Calculated properties

aqueous conversion of [Pb(HO2)(H2O2)(OH)] (distorted trigonal pyramidal, singlet, ligand bound by 1 O and 1 OH, protonated at O ×2 and coordinated O) to [Pb(HO2)2(H2O)] (trigonal pyramidal, singlet, ligand bound by 2 O, protonated at O ×2), balanced by liquid water; ligand, in any protonation state: peroxide; r2SCAN-D4/SMD//B3LYP-D4 with no outer waters (remark: not checked against measurements); ΔG°(25 °C) -0.5 kJ mol⁻¹
conversion of singlet distorted octahedral [MoO$_{2}$Cl$_{2}$(H$_{2}$O)$_{2}$] to singlet trigonal bipyramidal [MoO$_{2}$Cl$_{2}$(H$_{2}$O)] in aqueous solution, mass-balanced with liquid-phase water; ωB97M-V/SMD//B3LYP-D4 with no outer waters (remark: not checked against measurements); ΔG°(25 °C) 20.0 kJ mol⁻¹
aqueous conversion of [Fe(CN)(H2O)5]⁺ (octahedral, quintet, ligand bound by 1 C) to [Fe(CN)(H2O)4]⁺ (trigonal bipyramidal, quintet, ligand bound by 1 C), balanced by liquid water; ligand, in any protonation state: cyanide; r2SCAN-D4/SMD//B3LYP-D4 with no outer waters (remark: not checked against measurements); ΔG°(25 °C) 11.5 kJ mol⁻¹
aqueous conversion of [Hf(HPO4)(H2PO4)(OH)(H2O)3] (pentagonal bipyramidal, singlet, ligand bound by 3 phosphoryl O, protonated at phosphoryl O ×3) to [Hf(HPO4)(H2PO4)(OH)(H2O)4] (pentagonal bipyramidal, singlet, ligand bound by 2 phosphoryl O, protonated at phosphoryl O ×3), balanced by liquid water; ligand, in any protonation state: phosphate; PBE0-D3(BJ)/SMD//B3LYP-D4 with no outer waters (remark: not checked against measurements); ΔG°(25 °C) 25.9 kJ mol⁻¹
the aqueous conversion of [WO2(C6H6O7)(OH)]⁻ (octahedral, singlet, ligand bound by 1 alcohol O and 2 carboxyl O, protonated at carboxyl O ×2) to [WO(C6H5O7)(OH)2]⁻ (octahedral, singlet, ligand bound by 1 alcohol O and 2 carboxyl O, protonated at carboxyl O), balanced by liquid water; ligand, in any protonation state: citrate; ωB97M-V/SMD//B3LYP-D4 with 12 explicit outer waters and a learned potential's vibrations (remark: not checked against measurements; unsure by about 10 kJ/mol); ΔG°(25 °C) 2.0 kJ mol⁻¹
aqueous conversion of [Se(OH)3]⁺ (trigonal pyramidal, singlet) to [Se(OH)3(H2O)]⁺ (seesaw, singlet), mass-balanced with liquid-phase water; r2SCAN-D4/SMD//B3LYP-D4 with no outer waters (remark: not checked against measurements); ΔG°(25 °C) 1.6 kJ mol⁻¹
aqueous conversion of [In(C3H6NO3)(H2O)4]²⁺ (octahedral, singlet, ligand bound by 1 amine N and 1 carboxyl O, protonated at alcohol O) to [In(C3H6NO3)(H2O)5]²⁺ (capped octahedral, singlet, ligand bound by 1 amine N and 1 carboxyl O, protonated at alcohol O), balanced by liquid water; ligand, in any protonation state: L-serinate; r2SCAN-D4/SMD//B3LYP-D4 with no outer waters (remark: not checked against measurements); ΔG°(25 °C) 21.3 kJ mol⁻¹
aqueous conversion of [Ta(C2H4NO2)(OH)4] (distorted octahedral, singlet, ligand bound by 1 O on N and 1 carbonyl O, protonated at amide N) to [Ta(C2H4NO2)(OH)4(H2O)] (pentagonal bipyramidal, singlet, ligand bound by 1 O on N and 1 carbonyl O, protonated at amide N), balanced by liquid water; ligand, in any protonation state: acetohydroxamate; ωB97M-V/SMD//B3LYP-D4 with no outer waters (remark: not checked against measurements); ΔG°(25 °C) 22.4 kJ mol⁻¹
aqueous conversion of [In(C2H4N4)(H2O)5]³⁺ (octahedral, singlet, ligand bound by 1 ring N, protonated at ring N) to [In(C2H4N4)(H2O)6]³⁺ (pentagonal bipyramidal, singlet, ligand bound by 1 ring N, protonated at ring N), balanced by liquid water; ligand, in any protonation state: 3-amino-1,2,4-triazole; LC-ωPBE-D3(BJ)/SMD//B3LYP-D4 with no outer waters (remark: not checked against measurements); ΔG°(25 °C) 27.8 kJ mol⁻¹
the aqueous conversion of [Hf(HPO4)(OH)3(H2O)2]⁻ (distorted octahedral, singlet, ligand bound by 1 phosphoryl O, protonated at phosphoryl O) to [Hf(HPO4)(OH)3(H2O)]⁻ (octahedral, singlet, ligand bound by 2 phosphoryl O, protonated at phosphoryl O), balanced by liquid water; ligand, in any protonation state: phosphate; LC-ωPBE-D3(BJ)/SMD//B3LYP-D4 with no outer waters (remark: not checked against measurements); ΔG°(25 °C) 2.1 kJ mol⁻¹
aqueous conversion of [BiF2(H2O)5]⁺ (distorted pentagonal bipyramidal, singlet) to [BiF2(H2O)3]⁺ (square pyramidal, singlet), mass-balanced with liquid-phase water; r2SCAN-D4/SMD//B3LYP-D4 with no outer waters (remark: not checked against measurements); ΔG°(25 °C) 0.9 kJ mol⁻¹
aqueous conversion of [Cu(OH)(H2O)5]⁺ (octahedral, doublet) to [Cu(OH)(H2O)4]⁺ (square pyramidal, doublet), mass-balanced with liquid-phase water; LC-ωPBE-D3(BJ)/SMD//B3LYP-D4 with no outer waters (remark: not checked against measurements); ΔG°(25 °C) -4.8 kJ mol⁻¹
the aqueous conversion of [Sr(C2O4)(H2O)6] (square antiprismatic, singlet, ligand bound by 2 carboxyl O) to [Sr(C2O4)(H2O)7] (square antiprismatic, singlet, ligand bound by 1 carboxyl O), balanced by liquid water; ligand, in any protonation state: oxalate; LC-ωPBE-D3(BJ)/SMD//B3LYP-D4 with no outer waters (remark: not checked against measurements); ΔG°(25 °C) 19.3 kJ mol⁻¹
aqueous conversion of [Ga(HS)(H2O)5]²⁺ (octahedral, singlet) to [Ga(HS)(H2O)4]²⁺ (trigonal bipyramidal, singlet), balanced by liquid water; ligand, in any protonation state: sulfide; r2SCAN-D4/SMD//B3LYP-D4 with no outer waters (remark: not checked against measurements); ΔG°(25 °C) 22.4 kJ mol⁻¹
the aqueous conversion of [Ge(C3H3O4)(OH)3] (tetrahedral, singlet, ligand bound by 1 carboxyl O, protonated at carboxyl O) to [Ge(C3H2O4)(OH)2(H2O)] (trigonal bipyramidal, singlet, ligand bound by 2 carboxyl O), balanced by liquid water; ligand, in any protonation state: malonate; PBE0-D3(BJ)/SMD//B3LYP-D4 with no outer waters (remark: not checked against measurements); ΔG°(25 °C) 12.3 kJ mol⁻¹
the aqueous conversion of [Ni(C6H8N3O2)(H2O)3]⁺ (octahedral, triplet, ligand bound by 1 amine N, 1 carboxyl O and 1 ring N, protonated at ring N) to [Ni(C6H8N3O2)(H2O)4]⁺ (octahedral, triplet, ligand bound by 1 amine N and 1 ring N, protonated at ring N), balanced by liquid water; ligand, in any protonation state: L-histidinate; ωB97M-V/SMD//B3LYP-D4 with no outer waters (remark: not checked against measurements); ΔG°(25 °C) 22.2 kJ mol⁻¹
aqueous conversion of [InCl(OH)(H2O)4]⁺ (octahedral, singlet) to [InCl(OH)(H2O)5]⁺ (pentagonal bipyramidal, singlet), mass-balanced with liquid-phase water; PBE0-D3(BJ)/SMD//B3LYP-D4 with no outer waters (remark: not checked against measurements); ΔG°(25 °C) 16.6 kJ mol⁻¹
aqueous conversion of [Cu(C2H3O2)(H2O)] (linear, singlet, ligand bound by 1 carboxyl O) to [Cu(C2H3O2)(H2O)3] (tetrahedral, singlet, ligand bound by 1 carboxyl O), balanced by liquid water; ligand, in any protonation state: acetate; r2SCAN-D4/SMD//B3LYP-D4 with no outer waters (remark: not checked against measurements); ΔG°(25 °C) 28.2 kJ mol⁻¹
aqueous conversion of [SbF4(H2O)]⁻ (distorted square pyramidal, singlet) to [SbF4]⁻ (seesaw, singlet), mass-balanced with liquid-phase water; LC-ωPBE-D3(BJ)/SMD//B3LYP-D4 with no outer waters (remark: not checked against measurements); ΔG°(25 °C) -18.8 kJ mol⁻¹
the aqueous conversion of [Ni(C6H4O2)(H2O)4] (octahedral, triplet, ligand bound by 2 phenolic O) to [Ni(C6H5O2)(OH)(H2O)4] (octahedral, triplet, ligand bound by 1 phenolic O, protonated at phenolic O), balanced by liquid water; ligand, in any protonation state: catecholate; LC-ωPBE-D3(BJ)/SMD//B3LYP-D4 with no outer waters (remark: not checked against measurements; a structure keeps a stray imaginary mode); ΔG°(25 °C) 35.0 kJ mol⁻¹
the aqueous conversion of [Bi(HO2)2(H2O)4]⁺ (roughly octahedral, singlet, ligand bound by 2 O, protonated at O ×2) to [Bi(HO2)2(H2O)3]⁺ (square pyramidal, singlet, ligand bound by 2 O, protonated at O ×2), balanced by liquid water; ligand, in any protonation state: peroxide; PBE0-D3(BJ)/SMD//B3LYP-D4 with no outer waters (remark: not checked against measurements); ΔG°(25 °C) -4.2 kJ mol⁻¹
aqueous conversion of [WO2(O2)(OH)]⁻ (roughly trigonal bipyramidal, singlet, ligand bound by 2 O) to [WO(O2)(OH)3]⁻ (pentagonal pyramidal, singlet, ligand bound by 2 O), balanced by liquid water; ligand, in any protonation state: peroxide; LC-ωPBE-D3(BJ)/SMD//B3LYP-D4 with no outer waters (remark: not checked against measurements); ΔG°(25 °C) 28.7 kJ mol⁻¹
the aqueous conversion of [Fe(NO3)3(H2O)2] (pentagonal bipyramidal, sextet, ligand bound by 5 O) to [Fe(NO3)3(H2O)3] (pentagonal bipyramidal, sextet, ligand bound by 4 O), balanced by liquid water; ligand, in any protonation state: nitrate; r2SCAN-D4/SMD//B3LYP-D4 with no outer waters (remark: not checked against measurements); ΔG°(25 °C) 15.9 kJ mol⁻¹
aqueous conversion of [FeCl2(OH)(H2O)]⁻ (distorted tetrahedral, quintet) to [FeCl2(OH)]⁻ (trigonal planar, quintet), mass-balanced with liquid-phase water; LC-ωPBE-D3(BJ)/SMD//B3LYP-D4 with no outer waters (remark: not checked against measurements); ΔG°(25 °C) 5.9 kJ mol⁻¹